Simulation summary

Crystal	Case	Theory	Remark	Shortest bond from adsorbate N to surface Zr [Å]	Largest change in Si-N bond length on adsorption [Å]	Largest change in C-N bond length on adsorption [Å]	Largest change in C-H bond length on adsorption [Å]
SiMe3(NMe2) adsorbed on hydroxylated monoclinic ZrO2(-111), with 4.5 bridging OH per nm²	intact molecule, surface coverage 0.75 nm^-2	r2SCAN+rVV10	a bond of the surface opens	2.65	0.065	0.035	-0.011